{"compound": "FeNi5", "space_group": "C2/m", "method": "DFT (r2SCAN)", "density of states within about 0.2 eV of the Fermi energy [states/eV per atom]": 0.879, "spin polarization around the Fermi energy [%]": -67.74, "maximum local spin moment [μB]": 2.976}
{"compound": "Nb₂Ni", "space_group": "Fmmm, #69", "system": "Fmm2 atomic arrangement", "method": "DFT (r2SCAN)", "volume [Å3/atom]": 15}
{"compound": "NaSrCoH6", "space_group": "F-43m", "method": "optB88-vdW", "computed minimum direct band gap [eV]": 1.972}
{"compound": "SiBiSe₃", "space_group": "R3̄, #148", "method": "GW (G₀W₀@HSE06)", "computed E_gap [eV]": 1.7}
{"compound": "Cs₂H₂Te", "space_group": "C2/c, #15", "system": "+2% equibiaxial strain in (010), other strain components zero", "method": "DFT (r2SCAN)", "average electron effective mass [m₀]": 0.59}
{"compound": "Mg₂Al₆N", "space_group": "Fm3̄m, #225", "system": "in the Mg₂Sc₆N lattice", "method": "rMS-RPBEl", "computed E_gap [eV]": 0.0}
{"compound": "GeI₃", "space_group": "R3̄, #148", "system": "under 4 GPa", "method": "PBE0", "computed minimum direct band gap [eV]": 3.306}
{"compound": "GaAlBSb₃", "space_group": "Cm, #8", "method": "DFT-PBEsol", "volume [Å3/atom]": 25}